compound & space group & case & theory & remark & result \\
\hline
orthorhombic Au$_{2}$NiCo$_{3}$Mn$_{2}$N & Fmm2 & - & r2SCAN & - & calculated band gap 0.0 eV \\
Cu2ZnSnS4 & Pmn21 & Te substituting for S (site 1 of 3), 1 in 16 & LDA & doubtful: it includes the strain energy of another functional's geometry & substitution energy 1.2 eV \\
rhombohedral Ga$_{4}$IrRu$_{2}$Sr & R$\bar{3}$m & - & HISS & - & density of states within about 0.4 eV of the Fermi level 0.397 states/eV per atom \\
tetragonal Al$_{2}$SbBi(110) surface & I$\bar{4}$2d & 17.7 Å film & sX-LDA & - & calculated band gap 0.8 eV \\
orthorhombic ZnBeTe$_{2}$ & Pna2$_{1}$ & - & MACE-MPA-0+D3(BJ) (machine-learned potential) & - & energy of formation -0.3 eV per atom \\
rhombohedral WCrN$_{2}$(11$\bar{2}$0) surface & R3m & 8.5 Å film & vdW-DF-cx & not the ground state; doubtful: it includes the strain energy of another functional's geometry & surface energy 2.7 J/m² \\
ScPdAuZn & F-43m & (110) surface, 13.5 Å film & LDA & doubtful: it includes the strain energy of another functional's geometry & surface energy 1.4 J/m² \\
monoclinic Ga$_{3}$In$_{4}$As$_{4}$Sb$_{3}$ & Cm & neutral Sb vacancy (site 2 of 3), 42-atom cell, from the pure elements & SG4 & doubtful: it includes the strain energy of another functional's geometry & defect formation energy 1.2 eV \\
VPd & Pnma & (100) surface, 9.2 Å film & r2SCAN & - & work function 4.3 eV \\
monoclinic Li$_{3}$HTeO$_{4}$ & P2$_{1}$/m & neutral Li antisite on the Te site, 36-atom cell & DD-r²SCANH & - & calculated gap between filled and empty levels 4.009 eV; net spin moment of the cell 3 μB; largest spin moment on one atom 1.002 μB \\
rhombohedral Zn$_{3}$Be$_{2}$Se$_{5}$ & R3m & - & vdW-DF2 & - & calculated band gap 1.7 eV \\
cubic TlCl (thallium(I) chloride) & Fm$\bar{3}$m & (110)-oriented surface, 11.2 Å film & PBEsol & - & electron affinity 3.3 eV \\